Calculated properties

r²SCAN-L gives Be₄Te₃O (P4̄3m, #215) a volume per atom of 17.7 Å^3/atom.

MACE-MPA-0 (machine-learned potential) gives ordered Ga₀.₂₅Al₀.₇₅P₀.₇₅Sb₀.₂₅ (Amm2, #38) a formation energy from the elements of -0.43 eV atom⁻¹.

DFT-PBEsol gives Ta₂Ga₅Co (C222, #21) (remark: doubtful: it relaxed to a cell whose proportions differ from the given one's by over 8%) a total magnetic moment per atom of 0.10 Bohr magnetons per atom.

DFT (r2SCAN) gives CrFe₄Pd (F4̄3m, #216) a ρ_calc of 7.899 g/cm3, an average nearest-neighbor distance of 2.550 Å, a lattice constant a of 6.847 Å and a mean Cr-site bond distance (CN = 16) of 2.869 Å.

DFT-PBEsol predicts that BiSb3O8 (C2) (+3% biaxial strain in the (001) plane) has a volume per atom of 13.3 Å^3/atom.

DFT-PBEsol gives Rb2TlPO4 (Imm2) (on the lattice of K2TlPO4) (remark: without LO-TO splitting) a highest phonon wavenumber at q = 0 (without LO–TO splitting) of 1011 1/cm.

TASK predicts that B₄NPAs₂ (P4̄m2, #115) has an electron effective mass of 0.30 m_0.

PET-MAD-S 1.6 (machine-learned potential) predicts that MoWAu8 (Cmmm) has a lowest zone-center optical phonon frequency (negative if imaginary) of -36.95 1/cm.

r²SCAN+SOC predicts that ZrCdAg₂ (I4̄m2, #119) has a mean density of states in a window of roughly ±0.2 eV centred on EF of 0.403 states/eV per atom and an average Fermi velocity of 5.034 10⁵ m/s.

HSEsol predicts that LaAg₂Al₂ (I4/mmm, #139) (external pressure of 3 GPa) has a lowest zone-center optical phonon frequency (negative if imaginary) of 61.80 1/cm.

DFT (r2SCAN) gives GaAl₅P₅As (Cm, #8) (+2% (001) biaxial strain) a lowest zone-center optical phonon frequency (negative if imaginary) of 90.44 1/cm, an average high-frequency dielectric constant of 7.903 and a directionally averaged long-wavelength refractive index of 2.811.

DFT (LDA) predicts that AgCo₂Al₃ (P4/mmm, #123) has a mean density of states in a window of roughly ±0.2 eV centred on EF of 0.497 states/eV per atom.

hybrid DFT (HSE06) predicts that Cs4AuHCl2 (P2/m) (+1.5% uniaxial strain along [010], other dimensions held) (remark: without LO-TO splitting) has a highest phonon wavenumber at q = 0 (without LO–TO splitting) of 381 1/cm.

DFT-PBEsol gives ordered Mg₀.₅Cd₀.₅Te (P4̄m2, #115) (under biaxial strain of +3% in the (001) plane, other dimensions fixed) a calculated band gap of 1.19 eV.

SCAN+rVV10 predicts that K2CaCdSb2 (P-4m2) has a calculated minimum vertical band gap of 0.926 eV.

hybrid DFT (HSE06) gives TiSn (P63/mmc) a volume per atom of 22.0 Å^3/atom.

rVV10 gives W3TeSe8 (R-3m) (remark: doubtful: the cell and its end members may not have kept one structure) an enthalpy of mixing ΔH_mix from the R3̄m end members TeSe₂ and WSe₂ of 183.9 meV/atom.

DFT (r2SCAN) predicts that Hf₄AlPC₂ (P6̄m2, #187) (remark: without LO-TO splitting) has a highest phonon wavenumber at q = 0 (without LO–TO splitting) of 553 1/cm.

DFT (r2SCAN) gives ordered Ga₀.₄Al₀.₆N (R3m, #160) (external pressure of 6 GPa) a lattice constant a of 3.099 Å, a lattice parameter c of 37.96 Å, a ρ_calc of 4.583 g/cm3, an average nearest-neighbor distance of 1.881 Å, a shortest Al nearest-neighbour distance of 1.864 Å and a maximum first-shell bond length around aluminum of 1.889 Å.

DFT (LDA) predicts that Hf₂TiRh (P4/mmm, #123) has a volume per atom of 17.1 Å^3/atom.

In the lab, YCuOSe (P4/nmm) shows an optical gap of 2.58 eV (polycrystal, bulk). DD-PBE0 gives YCuOSe (P4/nmm, #129) a calculated band gap of 2.32 eV.

SevenNet-l3i5 (machine-learned potential) predicts that BaSr₂S₃ (Immm, #71) (remark: without LO-TO splitting) has a highest phonon wavenumber at q = 0 (without LO–TO splitting) of 286 1/cm.

r²SCAN+D3(BJ) predicts that CsHS (I4/m, #87) (remark: without LO-TO splitting) has a highest phonon wavenumber at q = 0 (without LO–TO splitting) of 2530 1/cm.

r²SCAN+D3(BJ) predicts that SrMgBr₂ (R3̄m, #166) has an electron effective mass of 0.28 m_0.